First-principles data

| Compound | Symmetry | System | Theory | Remark | Axial ⁹¹Zr hyperfine coupling b (A∥ = a + 2b) [MHz] |
|---|---|---|---|---|---|
| monoclinic zirconium(IV) oxide | #14 | calcium substitutional on zirconium, charge -1, spin 1/2, about C1 symmetry, nucleus: Zr with 7 O at 2.05 to 2.26 Å, 4.77 Å from the atom with the most spin | DD-PBE0 on HSE06 geometries | this charge is never the stable one; the isotropic part lacks core polarization | -0.94 |